Calculated properties

the aqueous cleavage of the Si-N bond of Si(NH2)2(OH)-NHSiH3 (a cluster model of silicon nitride) by HF (no further explicit waters, etchant at 1 mol/L, associative path) was studied in ωB97M-V/C-PCM//B3LYP-D4 (remark: this method missed its lab check), where its reactant-complex free energy at 25 °C, referenced to the free reactants equals -0.5 kJ mol⁻¹, its activation free energy from the separated reactants to the first transition state (Si–F bond formation) at 25 °C equals 16.7 kJ mol⁻¹, its ΔG of the first intermediate (adduct) vs. separated reactants at 25 °C equals -68.8 kJ mol⁻¹, its TS2 free energy referenced to the free reactants (H-transfer step, T = 25 °C) equals 54.1 kJ mol⁻¹, its ΔG(IM2) relative to isolated reactants (adduct, T = 25 °C) equals 10.4 kJ mol⁻¹ and its TS3 free energy vs. free reactants (Si-N bond rupture, 25 °C) equals 16.5 kJ mol⁻¹.
Within HISS, a Si dangling bond (backed by two Si and one O) near the interface of Al-doped HfO2/SiO2 on Si(001) (0.4 Å into the Si from interface 4, the lower (001) face of Si against SiO2, total charge 0, reaction: Si• + H2 → Si-H + H) (remark: one path at one site in one model; the released atom ends up bonded, not free; an end point may not be fully relaxed; the path dips below its start; the reactants have a lower arrangement; the same calculation in HSE06 missed its lab check) is found to have an energy change from the isolated neutral dangling bond and gaseous H$_2$ to the initial state of 0.22 eV.
Within r²SCAN, the Te primary knock-on atom (PKA) in Sb$_2$Te$_3$ (tetradymite structure, recoiling atom with 3 Sb bonds, 140-atom supercell, 0 K, at the r2SCAN+rVV10 lattice, PKA moving along [0.09 0.91 -1 0.08], 16° from the nearest bond, trajectory line 0.8 Å from the Sb atom 2.9 Å ahead, single trajectory, PKA energy 17.2 eV) (remark: not checked against measurements) is found to have a maximum potential energy along the trajectory relative to the perfect crystal of 10.39 eV.
The point defect Cl$_{i}$ in RhSi (space group Pnma) (Cl_Si plus the kicked-out Si atom, p_HCl = p_H$_2$ = 1 bar, competing compounds not considered) was studied in RPBE on rescaled r²SCAN geometries (remark: not checked against measurements), where its log10 of the equilibrium concentration of dissolved Cl in atoms per host atom at 100 °C equals -86.8, its log10 of the equilibrium concentration of dissolved Cl in atoms per host atom at 400 °C equals -50.4 and its log10 of the equilibrium concentration of dissolved Cl in atoms per host atom at 800 °C equals -33.4.
The etch step (*Si)SiCl3 + Br(g) → *Si• + SiBrCl3(g) (Br• breaking the last Si-Si back bond; once the site has reacted with 2 Cl2) on (2×1) Si(100) with Cl on every dimer atom, one each (1.18 nm² supercell) was studied in r²SCAN+rVV10 (remark: this method missed its lab check on barriers; a lower path may exist; includes the strain of a crowded layer; semilocal DFT tends to lower or remove radicals' barriers), where its energy barrier from the adsorbed state equals 0.56 eV.
europium-doped Hf$_{0.5}$Zr$_{0.5}$O$_2$ in the polar Pca2_1 phase, Eu on 12.5% of cation sites with compensating V_O on 3.12% of O sites (zero stress, single Hf$_{14}$Zr$_{14}$Eu$_4$O$_{62}$ SQS, single domain, axis 1 ∥ long axis, axis 3 ∥ P (fluorite reference)) was studied in HSE (remark: not checked against measurements), where its stiffness tensor element c$_{44}$ equals 76 GPa, its stiffness tensor element c$_{55}$ equals 56 GPa and its stiffness tensor element c$_{66}$ equals 96 GPa.
Within r²SCAN + Landauer transport, Cl substituting for Al at the Σ5 (210)[001] symmetric tilt grain boundary in CsCl-type RuAl (0.84 solute atoms per nm²) (remark: this method missed its lab check on pure metals' clean boundaries; may not be converged) is found to have an additional specific resistance due to the solute of -0.020 fΩ m², an AR of 1.78 fΩ m², a mean reflection coefficient for electrons of 70.4 % and a Landauer conductance per unit cross-sectional area of 0.3949 ×10¹⁵ S/m².
The reaction NH3(g) + CH3* → NH2* + CH4(g) (exchange with a surface group; the molecule's H atom bonds to the surface group's C atom, and the rest of the molecule stays on the surface) at a surface Al atom next to Ga on H-terminated GaN(0001) apart from the reaction site (3/4 ML H, with an H-terminated Ga neighbour, 1.05 nm² supercell) was studied in r²SCAN+rVV10 (remark: not checked against measurements), where its adsorption energy of the reactant before it reacts (negative values mean binding) equals -2.01 eV, its energy change on going from the separated reactants to the separated products equals -1.13 eV, its E$_{rxn}$ with the gaseous product still adsorbed, relative to the separated reactants equals -1.44 eV and its desorption energy of the gaseous product equals 0.31 eV.
Within LC-ωPBE + transition-state theory with a kT/h prefactor, V_O near the interface of amorphous SiO$_2$ deposited on monolayer MoS$_2$ (4.5 Å into the amorphous SiO2 from interface 1, total charge 0, reaction: Si-Si + a free H atom → Si• + H-Si, or a bridge of H) (remark: one path at one site in one model; may include a change elsewhere in the stack; not checked against measurements) is found to have a log10 of the reverse-reaction rate per second with zero-point vibrational energy correction, 125 °C of 5.1 and a log10 of the reverse-reaction rate per second with zero-point vibrational energy correction, 400 °C of 8.5.
Within r²SCAN, an In atom (bonded to 5 O; 3.48 Å from the defect) at interstitial H (charge -1; as H on metal; nearest metals Zn at 1.7 Å, In at 1.9 Å, Zn at 2.2 Å, Zn at 3.3 Å and In at 3.5 Å) in amorphous InGaZnO_x (In/Ga/Zn molar ratio 5/1/6) (remark: not checked against measurements; a learned potential made the glass; usually not the lowest form at this charge; without the cell's charged background, about 0.2 eV higher per unit of positive charge; with the core hole its sign may differ) is found to have an initial-state In 1s core-level binding energy shift relative to the In average in the defect-free film of 0.12 eV and an initial-state indium 1s core-electron binding energy minus that of the same atom without the defect of 0.10 eV.
MoCl$_4$* → MoCl$_3$* + Cl* on Mo(321) precovered with 5.4 Al/nm² (supercell area of 1.11 nm²) was studied in r²SCAN+rVV10//rev-vdW-DF2 (remark: the same calculation in rev-vdW-DF2 missed its lab check on clean surfaces' barriers; it may split as it lands), where its forward barrier E$_a$,fwd, referenced to the adsorbed reactant equals 0.14 eV.
H$_{i}$–Ga$_{Al}$ in θ-Al$_2$O$_3$ (space group C2/m) (charge -1, C1 symmetry, atom: the defect's H, with 2 Al as neighbours) was studied in r²SCAN, where its Al–H–Al bond angle equals 106 degrees.
A Ga atom (neighbours O at 1.85, 1.88, 1.90 and 1.94 Å; nearest metal Ga at 2.87 Å; 3.09 Å from the defect) at interstitial H (charge +1; as a hydroxyl; nearest metals Ga at 2.4 Å, Zn at 2.5 Å, Ga at 3.0 Å, Ga at 3.1 Å and Ga at 3.2 Å) in amorphous gallium-zinc oxide (5:1 Ga:Zn) was studied in r²SCAN ΔSCF (remark: not checked against measurements; a learned potential made the glass; without the cell's charged background, about 0.2 eV higher per unit of positive charge), where its gallium 2p core-level binding energy minus its mean value in the film without defects equals 0.39 eV.
Within RPBE on rescaled rev-vdW-DF2 geometries, a single Ta-for-Ti substitution in the top atomic plane of the Si/Ti-terminated C54-TiSi$_2$(131) slab (cell edges a₀ < b₀ < c₀) (remark: the same calculation in rev-vdW-DF2 missed its lab check on pure metals) is found to have a ΔE$_{sub}$ (Ta from Ta(s), Ti to Ti(s)) of 0.78 eV and a segregation energy ΔE$_{seg}$ referenced to a like site 4.6 Å beneath the surface (negative values favour this site) of 0.63 eV.
Within rev-vdW-DF2, solid Co(C10H16)(C5Me5) (C10H16 has SMILES CC1=C(C)C(C)C(C)=C1C) (molecular crystal, space group Pbca, 8 formula units per primitive cell, hypothetical packing copied from the Rh analogue) is found to have a ρ of 1.243 g/cm³, a shortest lattice parameter of 10.317 angstrom, an intermediate unit cell dimension of 14.835 angstrom and a longest lattice parameter of 23.068 angstrom.
Ga diffusion via vacancies in Ru$_2$Al$_3$ (space group I4/mmm) (Ru-site substitutional–vacancy pair, vacancy also on the Ru site) was studied in RPBE on r²SCAN geometries (remark: not checked against measurements), where its binding energy of the solute–vacancy pair (positive values mean binding) equals 0.42 eV.
A Cl atom (bonded to Hf of the surface) of reacted SiMeCl3 (split into CH3Cl2Si (on O) and Cl (on Hf)) on non-crystalline HfO$_2$ carrying 6.7 OH per nm² of surface (surface coverage 0.84 nm⁻²) was studied in HSE06 ΔSCF on r²SCAN+rVV10 geometries (remark: its lab check passed, but had no case like this; one small patch, and a learned potential made the glass; other products may be lower), where its BE(Cl 2p3/2) relative to E$_{vac}$ of the surface prior to adsorption (single-line experimental calibration) equals 202.13 eV.
Within r²SCAN, an O vacancy in a TiN(001)/monoclinic ZrO$_2$(010)/TiN(001) stack (site in the monoclinic-phase ZrO$_2$ film with 3 Zr bonds, 9.9 Å from the electrode's outermost plane at interface 2, 9.2×10¹³ cm⁻²) (remark: one site in one model; not checked against measurements) is found to have a scavenging energy to move this site's O into the electrode (negative if favourable) (on an inner site of the electrode's N in its middle plane, which is pushed towards the interface or into it) of 7.98 eV.
Within ωB97X-D3(BJ), the oxidative addition reaction Ni(PF$_3$)$_3$ + CH$_4$ → NiH(CH$_3$)(PF$_3$)$_3$ in the gas phase is found to have a Hirshfeld charge of Ni in the first reactant of -0.19 e, an internuclear distance of the reacting C–H bond in the second reactant of 1.10 angstrom, a Mayer bond order (MBO) of the reactive C–H bond in the second reactant of 1.00 and a q(C) (Hirshfeld, second reactant) of -0.17 e.
Within ωB97M-V/SMD//B3LYP-D4, the intermediate in the aqueous oxidation of the Ge-Si bond of GeH$_2$(SiH$_3$)-SiH$_3$ (a cluster model of SiGe) by H$_2$O$_2$ (2 further explicit waters, etchant at 1 mol/L, multistep oxidation; at this point: with the bond whole) is found to have a Wiberg bond index of the Ge–Si bond to the leaving group of 0.91, a q$_{IAO}$(central Ge) of 0.01 e and a leaving Si atom charge (IAO) of 0.56 e.
One impact of a neutral 25 eV Ar atom on 4H-SiC(0001), with one H on each top Si atom (incident along the normal, aimed at a point 0.1 Å from the highest Si atom, on a line that passes 0.10 Å from H 1.5 Å above the top and 0.10 Å from Si at the top, slab at 0 K) was studied in r²SCAN molecular dynamics (remark: one trajectory, not a mean), where its maximum H recoil energy in the slab equals 6.39 eV.
the reaction Al(dmap)Cl2* → AlCl2* + dmap* on Al/Cu-terminated θ-CuAl2(101) (dmap: 1-dimethylamino-2-propoxide) was studied in harmonic transition-state theory on RPBE//rev-vdW-DF2, where its 200 °C forward rate constant, log10(k/s⁻¹) equals 0.2, its 300 °C forward rate constant, log10(k/s⁻¹) equals 2.6, its 400 °C forward rate constant, log10(k/s⁻¹) equals 4.3, its log10 of the site-normalized backward rate constant in s⁻¹ at unit coverages, 300 °C equals 7.3 and its reactive sticking coefficient at 300 °C (log10) equals -13.4.
Within optB88-vdW//rev-vdW-DF2, the reaction CH3OH* → CH2OH* + H* on Hf/N-terminated HfN(100) (remark: the same calculation in rev-vdW-DF2 missed its lab check) is found to have a forward barrier E$_a$,fwd, referenced to the adsorbed reactant of 1.49 eV and an apparent activation barrier, referenced to the gas-phase reactant of 0.52 eV.
Within r²SCAN, Os (space group P6$_3$/mmc) (under (0001)[2-1-10] shear, all other stress components relaxed) (remark: past the first instability in r2SCAN) is found to have a shortest interatomic distance d(Os–Os) at the highest stress for pairs that were neighbours before straining of 2.58 angstrom and a length of the longest original Os–Os bond at the stress maximum of 2.92 angstrom.
Within ωB97M-V/SMD//B3LYP-D4, the aqueous cleavage of the B-O bond of B(OH)2-OPO(OH)2 (a cluster model of borophosphosilicate glass) by water (helped by H3PO4) (3 extra explicit H2O, [etchant] = 1 M, associative pathway) (remark: this method missed its lab check) is found to have a ΔE$_{elec}$ of the reactant complex vs. separated reactants of -68.9 kJ mol⁻¹.
an interstitial Au atom in amorphous hydrogenated silicon nitride, a-SiN:H, containing 20 at.% H (Fermi level at the middle of the band gap) was studied in r²SCAN (remark: not checked against measurements; the glass is a bond-switching model; no lower charge was tried), where its q of the most stable charge state equals -1 e.
the reaction Ru(cymene)(chd)* → Ru(cyclo[CH2CHCHCHCHCH])(cymene)* + H* on Ru(0001) precovered with 5.0 O per nm² (1.59 nm² cell, chd: 1,3-cyclohexadiene, cymene: p-cymene) was studied in r²SCAN+rVV10//rev-vdW-DF2 (remark: the same calculation in rev-vdW-DF2 missed its lab check on clean surfaces' barriers; any barrier to entering the layer is left out), where its apparent activation barrier, referenced to the gas-phase reactant equals -0.98 eV.
the transition state of the gas-phase ligand exchange CuCl + GeH4 → CuH + GeH3Cl (singlet path) was studied in ωB97X-D3(BJ), where its absolute value of the imaginary frequency equals 148 cm-1, its additional inter-reactant Cu–Ge bond distance equals 2.37 angstrom, its Mayer bond order of the additional Cu–Ge bond between the two reactants equals 0.55 and its net charge of the first reactant fragment from Hirshfeld population analysis equals 0.05 e.
Within transition-state theory on RPBE//r²SCAN+rVV10, the etch step (*N)2(*NH)Si(CF3) + HCl(g) → (*N)2(*NH)SiCl + CHF3(g) (HCl replacing CF3) on β-Si$_3$N$_4$(0001) (NH$_2$: 6.0 nm⁻², NH: 6.0 nm⁻²) (cell area 1.50 nm²) (remark: r2SCAN+rVV10 missed its lab check on barriers; a higher saddle may lie on the way; a proton is already shared or passed in the adsorbed state) is found to have a common logarithm of the rate coefficient in s⁻¹ for crossing the barrier from the adsorbed state at 25 °C of -29.2, a common logarithm of the rate coefficient in s⁻¹ for crossing the barrier from the adsorbed state at 250 °C of -10.7 and a common logarithm of the rate coefficient in s⁻¹ for crossing the barrier from the adsorbed state at 600 °C of -0.7.
The point defect Pt$_{Sc}$ in ScAl$_7$N$_8$ (space group Cm) (ordered alloy) was studied in DD-RSH-CAM (remark: spin-orbit coupling matters here, and is left out; less sure for a partly filled d or f shell), where its (2+/+) CTL above the VBM equals 1.36 eV, its (2+/+) CTL below the CBM equals 4.64 eV, its (+/0) CTL above the VBM equals 2.18 eV, its (+/0) CTL below the CBM equals 3.83 eV, its (0/-) CTL above the VBM equals 3.57 eV and its (0/-) CTL below the CBM equals 2.44 eV.
Interstitial Zr (Zr$_{i}$) diffusion in HfSiO$_4$ (space group I4$_1$/amd) (path: the lowest for long-range travel along one line, charge +2) was studied in HSE (remark: not checked against measurements), where its lowest principal component of the activation elastic dipole tensor, transition state minus the orientation average of the ground state (positive if the crystal expands) equals -5.9 eV, its intermediate principal component of the activation elastic dipole, saddle point minus orientation-averaged ground state (positive if it expands the crystal) equals 2.4 eV and its ΔP$_{max}$, largest principal elastic dipole of the transition state after subtracting the orientation-averaged ground-state dipole (positive for dilatation of the crystal) equals 9.6 eV.
Within RPBE//r²SCAN+rVV10, initially bare Cu(100), after adsorbing 15.8 F per nm² (1.01 nm² cell) (remark: a rebuilt layer, which a real surface needn't reach; r2SCAN+rVV10 missed its lab check on level shifts) is found to have a WF of 6.28 eV and a change in work function from the unmodified surface of 1.93 eV.